Calculated properties

[PBEsol] polar Pca2₁ HfO₂ containing Zn on 9.38% of cation sites together with compensating O-site vacancies on 4.69% of O sites, no applied stress, one SQS realization with cell contents Hf₂₉Zn₃O₆₁: mean static permittivity (at fixed strain) = 23.3, static permittivity along the long axis a (at fixed strain) = 20.4, static permittivity along b (at fixed strain) = 24.7, static permittivity along the polar axis c (at fixed strain) = 24.9
[PBEsol] the Cu vacancy on Al/Cu-terminated D513 Cu2Al3(11-20), ideal cut (remark: the same calculation in r2SCAN missed its lab check on pure metals' adatoms; this ideal face wouldn't be stable in equilibrium): migration barrier (along [001]) = 1.18 eV, activation energy of diffusion, formation plus migration (along [001], stoichiometric crystal at 300 °C) = 1.62 eV, migration barrier (across [001]) = 1.18 eV, activation energy of diffusion, formation plus migration (across [001], stoichiometric crystal at 300 °C) = 1.62 eV